Calculated properties

ferroelectric lithium metatantalate, Ni-on-Li substitution (NiLi)
functional: DD-RSH-CAM
remark: this charge state isn't settled
nearest-neighbour Ni–O distance, charge state +3: 2.02 angstrom
magnitude of the Ni displacement from its lattice site for defect charge +3: 0.10 angstrom
nearest-neighbour Ni–O distance, charge state +2: 1.96 angstrom
magnitude of the Ni displacement from its lattice site for defect charge +2: 0.21 angstrom
nearest-neighbour Ni–O distance, charge state +1: 2.07 angstrom
magnitude of the Ni displacement from its lattice site for defect charge +1: 0.19 angstrom

ordered inverse spinel dizinc stannate in P4122, Ni at an interstitial site (Ni_i)
functional: hybrid DFT (HSE06)
remark: this charge state isn't settled
nearest-neighbour Ni–O distance, charge state +3: 1.89 angstrom
nearest-neighbour Ni–O distance, charge state +2: 2.05 angstrom
nearest-neighbour Ni–O distance, charge state +1: 1.86 angstrom

cubic yttrium(III) oxide in Ia-3, Ni at an interstitial site (Ni_i)
functional: DD-RSH-CAM
nearest-neighbour Ni–O distance, charge state +4: 2.00 angstrom
nearest-neighbour Ni–O distance, charge state +3: 1.81 angstrom
nearest-neighbour Ni–O distance, charge state +2: 2.14 angstrom
nearest-neighbour Ni–O distance, charge state +1: 1.91 angstrom
nearest-neighbour Ni–O distance, charge state 0: 1.81 angstrom
nearest-neighbour Ni–O distance, charge state -1: 1.85 angstrom